Compound, Space group, System, Theory, Remark, ΔE_sub [eV]
NaCrSe2, R3m, "S substituting for Se (site 2 of 2), 1 in 14", r2SCAN+rVV10, doubtful: it includes the strain energy of another functional's geometry, -0.38
La4PoTe3, Pm-3m, "Bi(Po) defect, 1 of 4 replaced", PET-MAD-S 1.6 (machine-learned potential), -, 0.09
Fe4TiSi3, P4/mmm, "Ge substituting for Si (site 3 of 3), 1 in 12", GGA-PBEsol, -, 1.22
Ba2Nb2O7, Cmc21, "Hf substituting for Nb (6-fold site), 1 in 8", GGA-PBEsol, doubtful: it relaxed to a cell whose proportions differ from the given one's by over 8%, 0.80
Zr6RuTe2, P31m, "S(Te) defect, 1 of 6 replaced", PET-OMat-S (machine-learned potential), -, -0.68
MoPt2Si3, Pmc21, "Pd substituting for Pt (10-fold site), 1 in 8", GGA-PBEsol, -, 0.19
RuAl2, I4/mmm, "Ge(Al) defect, 1 of 32 replaced", r²SCAN, -, 1.13
RhCu3Al6, P3m1, "Ga substituting for Al (site 1 of 6), 1 in 18", OFR2, doubtful: it includes the strain energy of another functional's geometry, 0.24
Sc4RhPd2Ga, R-3m, "Ag(Pd) defect, 1 of 8 replaced", HSE, doubtful: it includes the strain energy of another functional's geometry, 1.51
θ-tantalum mononitride, -, "Na(Ta) defect, 1 of 18 replaced", r²SCAN, -, 3.91
HfTaSe, P4/nmm, "Mo(Ta) defect, 1 of 8 replaced", r2SCAN+D3(BJ)-ATM, -, -0.04
Ba2SnBiO6, Fm-3m, "Zr(Sn) defect, 1 of 4 replaced", PET-OMat-S (machine-learned potential), -, -5.38